The point defect Fe_Zn (next to 4 Se) in HgZn₂Se₂Te in P3m1 (1 in 8) was studied in SOGGA (remark: doubtful: the moment doesn't fit the electron count, so bands are partly filled on this k-mesh), where its calculated gap between filled and empty levels equals 0.000 eV.
Within PBEsol, ZrIrPt₂ in P4/mmm is found to have a density of states within about 0.4 eV of the Fermi level of 0.526 states/eV per atom.
Within HSE12s, the BaH₄O₂Br₂(001) surface in C2/c (15.2 Å film) is found to have an ionization energy of 7.32 eV.
The point defect P_Si (q = 0) in Nb₅Si₂P in Fmmm (32-atom cell) was studied in BEEF-vdW, where its density of states within about 0.4 eV of the Fermi level equals 0.550 states/eV per atom.
Within MVS, the point defect Bi_Te (next to 1 Ag and 2 In) in AgIn₄AlTe₈ in P4̄2m (1 in 16) is found to have a largest spin moment on one atom of 0.396 μB.
Within HSE06, the Na₅H₄F(100) surface in C2/m (9.7 Å film) is found to have a surface energy of 0.72 J/m².
A neutral N interstitial in V2AlC MAX phase in P63/mmc (32-atom cell, from the pure elements) was studied in LDA (remark: doubtful: it includes the strain energy of another functional's geometry), where its formation energy equals -1.44 eV.
The point defect v_C (q = 0) (site 3 of 3) in Ge₇Si₂C₃ in Cm (36-atom cell) was studied in r²SCAN, where its density of states within about 0.4 eV of the Fermi level equals 0.119 states/eV per atom.
Within r²SCAN, the (11-20) surface of Ti2Co2NiSi4 in P-3m1 (3.8 Å film) is found to have a surface energy of 1.86 J/m².
the Ta₂NbW₃(010) surface in Cmmm (13.6 Å film) was studied in PBEsol, where its surface energy equals 3.07 J/m².
The point defect Zn_Al in K₂H₂AlOF₅ in Cmcm (1 in 4) was studied in r²SCAN, where its net spin moment of the cell equals 1 μB and its largest spin moment on one atom equals 0.273 μB.
Within PBEsol, the point defect v_Fe (q = 0) (next to 4 B, 10 Fe and 1 Mn) in MnFe₆CoB₄ in Cmm2 (36-atom cell) is found to have a density of states within about 0.4 eV of the Fermi level of 0.919 states/eV per atom, a spin polarisation near the Fermi level of 2.99 %, a net spin moment of the cell of 32.58 μB and a largest spin moment on one atom of 2.107 μB.
the Sc₄Ag₂ZnGa(112̄0) surface in R3̄m (9.5 Å film) was studied in LDA, where its calculated band gap equals 0.00 eV.
A neutral Pd interstitial in La2PdSb2 in P63mc (40-atom cell) was studied in BLYP, where its density of states within about 0.4 eV of the Fermi level equals 0.240 states/eV per atom.
Within HSEsol, TiFeSi in P6̄2m is found to have a density of states within about 0.4 eV of the Fermi level of 0.396 states/eV per atom, a spin polarisation near the Fermi level of -34.04 % and a largest spin moment on one atom of 2.530 μB.
Pb₄Sn₄Se₂Te₅S in C2/m was studied in r²SCAN, where its density equals 7.073 g/cm³, its mean distance to the nearest neighbour equals 3.095 Å, its lattice constant a equals 15.42 Å, its lattice constant b equals 8.916 Å, its lattice constant c equals 8.910 Å and its β of the conventional cell equals 125.2 °.